Computed values

r²SCAN gives BaLaSn (I4/mmm) a C$_{11}$ of 56.4 GPa, a C$_{12}$ of 14.1 GPa, a C$_{13}$ of 17.7 GPa, a C$_{33}$ of 62.2 GPa, a C$_{44}$ of 15.2 GPa and a C$_{66}$ of 23.4 GPa.
r2SCAN+rVV10 predicts that Ba3Al2Bi4 (C2/c) has a C$_{11}$ of 47.1 GPa, a C$_{12}$ of 17.1 GPa, a C$_{13}$ of 25.1 GPa, a C$_{22}$ of 67.2 GPa, a C$_{23}$ of 20.1 GPa and a C$_{33}$ of 37.5 GPa.
r²SCAN gives F$_3$InZn (Pm-3m) a C$_{11}$ of 125 GPa, a C$_{12}$ of 66.0 GPa and a C$_{44}$ of 31.5 GPa.
r²SCAN predicts that AuHf$_3$N (Pm-3m) has a C$_{11}$ of 353 GPa, a C$_{12}$ of 103 GPa and a C$_{44}$ of 76.3 GPa.
r2SCAN+rVV10 predicts that C18H12CuN6S4 (P-1) has a C$_{24}$ of -3.7 GPa, a C$_{25}$ of 0.0 GPa, a C$_{26}$ of 1.7 GPa, a C$_{34}$ of -0.7 GPa, a C$_{35}$ of 1.2 GPa and a C$_{36}$ of 0.1 GPa.
r2SCAN+U gives CrIn$_2$O$_6$Sc (R3) a C$_{15}$ of -1.0 GPa.
r²SCAN predicts that MgZnSeS (P3m1) has a C$_{11}$ of 92.1 GPa, a C$_{12}$ of 45.7 GPa, a C$_{13}$ of 39.0 GPa, a C$_{33}$ of 114 GPa, a C$_{44}$ of 19.5 GPa and a C$_{14}$ of -0.2 GPa.
r²SCAN predicts that CoFe$_{14}$Si (Cmmm) has a C$_{11}$ of 213 GPa, a C$_{12}$ of 158 GPa, a C$_{13}$ of 146 GPa, a C$_{22}$ of 315 GPa, a C$_{23}$ of 69.8 GPa and a C$_{33}$ of 322 GPa.